Simulation summary

## Tc2KO2F9 [#13]
r2SCAN+rVV10 results
Curie Weiss temperature: 0.11 K